DFT results

Compound	Symmetry	System	Functional	Remark	top zone-centre optical mode [1/cm]
Ba4As2HBr	R-3m, No. 166	(0001) plane strained biaxially by +3%	r2SCAN+D4	without LO-TO splitting	648
Al4NP2As	P-4m2, No. 115	-	r2SCAN	without LO-TO splitting	529
Au6Nb2Ta	R-3m, No. 166	-	r2SCAN	without LO-TO splitting	183
BiInO2	R-3m, No. 166	-	r2SCAN	without LO-TO splitting	528
Al3N2P	P3m1, No. 156	[0001]–[11-20] shear strain: +4.5%	r2SCAN	without LO-TO splitting	785
stannite CZGeS	I-42m, No. 121	(001) plane strained biaxially by -0.5%	PBEsol	without LO-TO splitting	370
Au6LiAg	Cmmm	-	PET-MAD-S 1.6 (machine-learned potential)	without LO-TO splitting	273
ordered InP0.2As0.8	I-4m2, No. 119	(001) plane strained biaxially by +2.4%	PBEsol	without LO-TO splitting	287